First-principles data

r2SCAN+rVV10 gives AsNb3Si5 [#5] an elastic shear modulus of 144 GPa and an E-modulus of 342 GPa.
r²SCAN gives NdCu2Si2 [I4/mmm] an elastic shear modulus of 80 GPa and an E-modulus of 196 GPa.
r2SCAN+rVV10 predicts that SZr2 [#62] has an elastic shear modulus of 68 GPa and an E-modulus of 175 GPa.
r²SCAN predicts that Bi2CaO6 [#162] has an elastic shear modulus of 43 GPa and an E-modulus of 112 GPa.
r²SCAN gives As4Be8CdKNi12 [#47] an elastic shear modulus of 39 GPa and an E-modulus of 101 GPa.
r²SCAN gives C20GeN40Zn19 [#1] an elastic shear modulus of 22 GPa and an E-modulus of 61 GPa.
r2SCAN+U gives Ni2Te3O8 [C2/c] an elastic shear modulus of 38 GPa and an E-modulus of 94 GPa.
r2SCAN+rVV10 predicts that CuInTe2 [#26] has an elastic shear modulus of 21 GPa and an E-modulus of 56 GPa. As measured, CuInTe2 (chalcopyrite, I-42d) has a Young's modulus of 64 GPa (ultrasound).
r²SCAN gives ZnAlP3 [Pnn2] an elastic shear modulus of 45 GPa and an E-modulus of 113 GPa.
r²SCAN gives LuNbO4 [#141] an elastic shear modulus of 35 GPa and an E-modulus of 97 GPa.
r²SCAN predicts that Al7Os5W [#107] has an elastic shear modulus of 146 GPa and an E-modulus of 362 GPa.
r²SCAN predicts that SbSn2Y3Zr2 [#129] has an elastic shear modulus of 39 GPa and an E-modulus of 98 GPa.
r²SCAN gives Hf2Os10Sc5Ta3 [#139] an elastic shear modulus of 125 GPa and an E-modulus of 317 GPa.
r²SCAN gives SrAl2ThO6 [P4/mmm] an elastic shear modulus of 143 GPa and an E-modulus of 350 GPa.
r²SCAN gives B2Co [#11] an elastic shear modulus of 165 GPa and an E-modulus of 411 GPa.
r²SCAN predicts that LiNO3 [#167] has an elastic shear modulus of 31 GPa and an E-modulus of 76 GPa.